epsilon-FeSi (space group P213) was studied in DFT-PBE, where its calculated gap between filled and empty levels equals 0.166 eV.
Within DFT-r2SCAN, the (11-20) surface of Ti4C3N (space group R-3m) (7.6 Å film) (remark: doubtful: it includes the strain energy of another functional's geometry) is found to have a surface energy of 3.70 J/m2.
Within DFT-r2SCAN, the (1 1 0) surface plane of chalcopyrite magnesium silicon nitride (9.8 Å thick film) is found to have an ionization potential of 5.54 eV.
Within DFT-PBEsol, hexagonal TaNb₄N₅ (space group #187) is found to have a density of states within about 0.4 eV of the Fermi level of 0.115 states/eV per atom.
Within PBE+D3(BJ), a neutral vacancy on the sulfur sublattice (V(S)) (site 2 of 3) in trigonal Hf₂TiS₆ (space group #164) (36-atom simulation cell) is found to have a net spin moment of the cell of 1.973 μB and a largest spin moment on one atom of 0.505 μB.
The (11-20) surface plane of trigonal Ga₂AlPAs₂ (space group #156) (5.9 Å thick film) was studied in HSE06@PBE, where its electron affinity equals 4.73 eV.
Within DFT-PBE, antimony replacing selenium (Sb(Se)) (next to 4 Ga and 2 In) in tetragonal InGaSe₂ (space group #123) (substituted fraction x = 1/16) is found to have a density of states within about 0.4 eV of the Fermi level of 0.396 states/eV per atom.
cubic Cd₄TeSe₃ (space group #215) was studied in DFT-PBE, where its formation energy equals -0.55 eV/atom.
The (1 0 0) surface plane of orthorhombic hafnium germanate (HfGeO₄) (space group #65) (13.1 Å thick film) was studied in DFT-PBEsol, where its mean distance to the nearest neighbour equals 1.905 Å, its distance between the film's outermost nuclei equals 12.60 Å and its shortest distance between two atoms equals 1.787 Å.
The (10-10) surface of wurtzite AlP (space group P63mc) (13.4 Å film) was studied in HSE06@PBE, where its electron affinity equals 3.67 eV.
Within EAM (force field), FeCo5 (space group Cm) is found to have a volume of 11.2 Å³/atom.
Within PBEsol+D3, the (010) surface of LiBC5 (space group Amm2) (3.8 Å film) is found to have a density of states within about 0.2 eV of the Fermi level of 0.170 states/eV per atom.